Simulation summary

YRu3Te3O18 [R32] was studied in HSE06, where its theoretical band gap E_g equals 2.3 eV. Y2BiO5 [P-1] was studied in r²SCAN+rVV10, where its cell volume per atom equals 14 A^3/atom. MnMo2O7 [C2/c] was studied in HSE06, where its theoretical band gap E_g equals 3.0 eV. Within r2SCAN, FeAlGe2 [R-3m] is found to have a cell volume per atom of 17 A^3/atom. MgCoSnS3 [Pnma] was studied in r2SCAN, where its theoretical density equals 3.71 g/cm3 and its atomisation energy per atom equals 3.93 eV/atom. Within r2SCAN, YAu3O3 [C2/m] is found to have a theoretical band gap E_g of 0.0 eV. Cr3As [Pm-3n] was studied in r2SCAN, where its maximum atomic magnetic moment μ_max equals 2.32 μB, its spontaneous magnetization equals 0.00 T, its absolute value of the spin polarization at E_F equals 0.00 % and its magnetic energy difference ΔE = E_other − E_FM (lowest-energy other order) equals -64 meV per magnetic atom. Within r2SCAN, CaCSbF [Pm] is found to have a formation energy per atom of -1.8 eV/atom.